r2SCANh gives Ac₂SeF₄ [No. 99] a total magnetic moment per atom of 0.00 μB/atom.